When a pair of neutral Na and Mg atoms in vacuum (lowest electronic state found, relative to the separate atoms) is calculated with scalar-relativistic r²SCAN (remark: not checked against measurements), the pair interaction energy at an interatomic distance of 0.1 Å is 9931.2 eV, the pair interaction energy at an interatomic distance of 0.125 Å is 6977.7 eV, the pair interaction energy at an interatomic distance of 0.15 Å is 5163.7 eV, the pair interaction energy at an interatomic distance of 0.2 Å is 3106.8 eV, the pair interaction energy at an interatomic distance of 0.25 Å is 1987.1 eV and the pair interaction energy at an interatomic distance of 0.3 Å is 1318.7 eV.

When a pair of neutral P and Rh atoms in vacuum (lowest electronic state found, relative to the separate atoms) is calculated with scalar-relativistic ωB97M-V (remark: not checked against measurements), the pair interaction energy at an interatomic distance of 0.2 Å is 11994.9 eV, the pair interaction energy at an interatomic distance of 0.25 Å is 7353.7 eV, the pair interaction energy at an interatomic distance of 0.3 Å is 4849.6 eV, the pair interaction energy at an interatomic distance of 0.35 Å is 3378.9 eV, the pair interaction energy at an interatomic distance of 0.4 Å is 2385.3 eV and the pair interaction energy at an interatomic distance of 0.45 Å is 1702.5 eV.

We ran scalar-relativistic Hartree-Fock on an isolated pair of neutral F and S atoms (lowest electronic state found, relative to the separate atoms) (remark: not checked against measurements) and found that its pair interaction energy at an interatomic distance of 1.4 Å is -0.851 eV.

When a pair of neutral Sr and Pt atoms in vacuum (lowest electronic state found, relative to the separate atoms) is calculated with scalar-relativistic Hartree-Fock (remark: not checked against measurements), the pair interaction energy at an interatomic distance of 0.35 Å is 10051.3 eV, the pair interaction energy at an interatomic distance of 0.4 Å is 6928.0 eV, the pair interaction energy at an interatomic distance of 0.45 Å is 4871.8 eV, the pair interaction energy at an interatomic distance of 0.5 Å is 3451.5 eV, the pair interaction energy at an interatomic distance of 0.6 Å is 1846.6 eV and the pair interaction energy at an interatomic distance of 0.7 Å is 1071.2 eV.

When an isolated system of two neutral iron atoms (lowest electronic state found, relative to the separate atoms) is calculated with scalar-relativistic ωB97M-V (remark: not checked against measurements), the pair interaction energy at an interatomic distance of 0.25 Å is 7369.4 eV, the pair interaction energy at an interatomic distance of 0.3 Å is 4737.8 eV, the pair interaction energy at an interatomic distance of 0.35 Å is 3216.8 eV, the pair interaction energy at an interatomic distance of 0.4 Å is 2282.1 eV, the pair interaction energy at an interatomic distance of 0.45 Å is 1596.2 eV and the pair interaction energy at an interatomic distance of 0.5 Å is 1108.7 eV.

When an isolated pair of neutral Zr and Tl atoms (lowest electronic state found, relative to the separate atoms) is calculated with scalar-relativistic PBE0 (remark: not checked against measurements), the pair interaction energy at an interatomic distance of 0.35 Å is 10875.5 eV, the pair interaction energy at an interatomic distance of 0.4 Å is 7491.5 eV, the pair interaction energy at an interatomic distance of 0.45 Å is 5241.3 eV, the pair interaction energy at an interatomic distance of 0.5 Å is 3740.9 eV, the pair interaction energy at an interatomic distance of 0.6 Å is 2053.6 eV and the pair interaction energy at an interatomic distance of 0.7 Å is 1204.9 eV.

When a pair of neutral Rb and Re atoms in vacuum (lowest electronic state found, relative to the separate atoms) is calculated with scalar-relativistic r²SCAN (remark: not checked against measurements; lacks spin-orbit coupling, which matters here), the pair interaction energy at an interatomic distance of 3 Å is -0.424 eV.

We ran scalar-relativistic ωB97M-V on an isolated pair of neutral Mo and Ba atoms (lowest electronic state found, relative to the separate atoms) (remark: not checked against measurements) and found that its pair interaction energy at an interatomic distance of 0.8 Å is 650.2 eV, its pair interaction energy at an interatomic distance of 0.9 Å is 414.2 eV, its pair interaction energy at an interatomic distance of 1 Å is 270.5 eV, its pair interaction energy at an interatomic distance of 1.1 Å is 176.7 eV, its pair interaction energy at an interatomic distance of 1.2 Å is 117.1 eV and its pair interaction energy at an interatomic distance of 1.3 Å is 77.31 eV.

When an isolated pair of neutral Mg and Mo atoms (lowest electronic state found, relative to the separate atoms) is calculated with scalar-relativistic ωB97M-V (remark: not checked against measurements), the pair interaction energy at an interatomic distance of 0.5 Å is 1007.9 eV, the pair interaction energy at an interatomic distance of 0.6 Å is 558.1 eV, the pair interaction energy at an interatomic distance of 0.7 Å is 334.3 eV, the pair interaction energy at an interatomic distance of 0.8 Å is 215.7 eV, the pair interaction energy at an interatomic distance of 0.9 Å is 143.9 eV and the pair interaction energy at an interatomic distance of 1 Å is 97.08 eV.

We ran scalar-relativistic r²SCAN on a pair of neutral Na and V atoms in vacuum (lowest electronic state found, relative to the separate atoms) (remark: not checked against measurements) and found that its pair interaction energy at an interatomic distance of 0.15 Å is 8953.5 eV, its pair interaction energy at an interatomic distance of 0.2 Å is 5116.7 eV, its pair interaction energy at an interatomic distance of 0.25 Å is 3200.0 eV, its pair interaction energy at an interatomic distance of 0.3 Å is 2158.9 eV, its pair interaction energy at an interatomic distance of 0.35 Å is 1533.4 eV and its pair interaction energy at an interatomic distance of 0.4 Å is 1080.6 eV.

We ran scalar-relativistic Hartree-Fock on a pair of neutral Fe and Ga atoms in vacuum (lowest electronic state found, relative to the separate atoms) (remark: not checked against measurements) and found that its pair interaction energy at an interatomic distance of 2 Å is 2.116 eV and its pair interaction energy at an interatomic distance of 2.2 Å is 0.827 eV.

We ran scalar-relativistic Hartree-Fock on an isolated pair of neutral Al and As atoms (lowest electronic state found, relative to the separate atoms) (remark: not checked against measurements) and found that its pair interaction energy at an interatomic distance of 1.8 Å is 2.509 eV, its pair interaction energy at an interatomic distance of 2 Å is 0.314 eV and its pair interaction energy at an interatomic distance of 2.2 Å is -0.441 eV.

We ran scalar-relativistic ωB97M-V on a pair of neutral Na and Ba atoms in vacuum (lowest electronic state found, relative to the separate atoms) (remark: not checked against measurements) and found that its pair interaction energy at an interatomic distance of 0.2 Å is 10679.5 eV, its pair interaction energy at an interatomic distance of 0.25 Å is 6584.3 eV, its pair interaction energy at an interatomic distance of 0.3 Å is 4379.3 eV, its pair interaction energy at an interatomic distance of 0.35 Å is 3038.0 eV, its pair interaction energy at an interatomic distance of 0.4 Å is 2145.5 eV and its pair interaction energy at an interatomic distance of 0.45 Å is 1552.1 eV.

When a pair of neutral Fe and Rb atoms in vacuum (lowest electronic state found, relative to the separate atoms) is calculated with scalar-relativistic CCSD(T) (remark: not checked against measurements), the pair interaction energy at an interatomic distance of 0.8 Å is 304.2 eV, the pair interaction energy at an interatomic distance of 0.9 Å is 180.4 eV, the pair interaction energy at an interatomic distance of 1 Å is 112.1 eV, the pair interaction energy at an interatomic distance of 1.1 Å is 71.05 eV, the pair interaction energy at an interatomic distance of 1.2 Å is 45.69 eV and the pair interaction energy at an interatomic distance of 1.3 Å is 29.73 eV.

When a pair of neutral Al and La atoms in vacuum (lowest electronic state found, relative to the separate atoms) is calculated with scalar-relativistic CCSD(T) (remark: not checked against measurements), the pair interaction energy at an interatomic distance of 1.3 Å is 48.38 eV, the pair interaction energy at an interatomic distance of 1.4 Å is 32.92 eV, the pair interaction energy at an interatomic distance of 1.5 Å is 22.15 eV, the pair interaction energy at an interatomic distance of 1.6 Å is 14.76 eV, the pair interaction energy at an interatomic distance of 1.8 Å is 6.238 eV and the pair interaction energy at an interatomic distance of 2 Å is 2.161 eV.

When a pair of neutral Li and Be atoms in vacuum (lowest electronic state found, relative to the separate atoms) is calculated with scalar-relativistic PBE0 (remark: not checked against measurements), the pair interaction energy at an interatomic distance of 0.25 Å is 261.6 eV, the pair interaction energy at an interatomic distance of 0.3 Å is 185.7 eV, the pair interaction energy at an interatomic distance of 0.35 Å is 134.4 eV, the pair interaction energy at an interatomic distance of 0.4 Å is 98.85 eV, the pair interaction energy at an interatomic distance of 0.45 Å is 73.77 eV and the pair interaction energy at an interatomic distance of 0.5 Å is 55.89 eV.

When an isolated pair of neutral N and Mg atoms (lowest electronic state found, relative to the separate atoms) is calculated with scalar-relativistic PBE0 (remark: not checked against measurements), the pair interaction energy at an interatomic distance of 0.3 Å is 917.0 eV, the pair interaction energy at an interatomic distance of 0.35 Å is 640.1 eV, the pair interaction energy at an interatomic distance of 0.4 Å is 454.6 eV, the pair interaction energy at an interatomic distance of 0.45 Å is 327.7 eV, the pair interaction energy at an interatomic distance of 0.5 Å is 240.1 eV and the pair interaction energy at an interatomic distance of 0.6 Å is 135.4 eV.

We ran scalar-relativistic r²SCAN on a pair of neutral H and Li atoms in vacuum (lowest electronic state found, relative to the separate atoms) (remark: not checked against measurements) and found that its pair interaction energy at an interatomic distance of 1.2 Å is -1.548 eV.

When a pair of neutral Pd and Cd atoms in vacuum (lowest electronic state found, relative to the separate atoms) is calculated with scalar-relativistic PBE0 (remark: not checked against measurements), the pair interaction energy at an interatomic distance of 0.8 Å is 602.3 eV, the pair interaction energy at an interatomic distance of 0.9 Å is 374.0 eV, the pair interaction energy at an interatomic distance of 1 Å is 241.4 eV, the pair interaction energy at an interatomic distance of 1.1 Å is 157.8 eV, the pair interaction energy at an interatomic distance of 1.2 Å is 103.5 eV and the pair interaction energy at an interatomic distance of 1.3 Å is 68.01 eV.

When an isolated pair of neutral Mg and Te atoms (lowest electronic state found, relative to the separate atoms) is calculated with scalar-relativistic PBE0 (remark: not checked against measurements), the pair interaction energy at an interatomic distance of 0.6 Å is 697.8 eV, the pair interaction energy at an interatomic distance of 0.7 Å is 434.5 eV, the pair interaction energy at an interatomic distance of 0.8 Å is 269.3 eV, the pair interaction energy at an interatomic distance of 0.9 Å is 167.1 eV, the pair interaction energy at an interatomic distance of 1 Å is 106.1 eV and the pair interaction energy at an interatomic distance of 1.1 Å is 69.36 eV.

When a pair of neutral K and Pb atoms in vacuum (lowest electronic state found, relative to the separate atoms) is calculated with scalar-relativistic MP2 (remark: not checked against measurements; less sure, as one determinant describes the pair poorly), the pair interaction energy at an interatomic distance of 0.5 Å is 2177.0 eV.

We ran scalar-relativistic Hartree-Fock on an isolated system of two neutral strontium atoms (lowest electronic state found, relative to the separate atoms) (remark: not checked against measurements) and found that its pair interaction energy at an interatomic distance of 2.2 Å is 6.671 eV, its pair interaction energy at an interatomic distance of 2.4 Å is 4.467 eV, its pair interaction energy at an interatomic distance of 2.6 Å is 3.182 eV, its pair interaction energy at an interatomic distance of 2.8 Å is 2.225 eV, its pair interaction energy at an interatomic distance of 3 Å is 1.533 eV and its pair interaction energy at an interatomic distance of 3.25 Å is 0.949 eV.

When an isolated pair of neutral Zr and Ru atoms (lowest electronic state found, relative to the separate atoms) is calculated with scalar-relativistic MP2 (remark: not checked against measurements; less sure, as one determinant describes the pair poorly), the pair interaction energy at an interatomic distance of 0.45 Å is 3556.5 eV, the pair interaction energy at an interatomic distance of 0.8 Å is 514.6 eV, the pair interaction energy at an interatomic distance of 1.2 Å is 58.47 eV and the pair interaction energy at an interatomic distance of 1.3 Å is 31.10 eV.

When a pair of neutral Si and Mo atoms in vacuum (lowest electronic state found, relative to the separate atoms) is calculated with scalar-relativistic PBE0 (remark: not checked against measurements), the pair interaction energy at an interatomic distance of 1.1 Å is 66.68 eV, the pair interaction energy at an interatomic distance of 1.2 Å is 42.33 eV, the pair interaction energy at an interatomic distance of 1.3 Å is 26.69 eV, the pair interaction energy at an interatomic distance of 1.4 Å is 16.29 eV, the pair interaction energy at an interatomic distance of 1.5 Å is 9.555 eV and the pair interaction energy at an interatomic distance of 1.6 Å is 5.137 eV.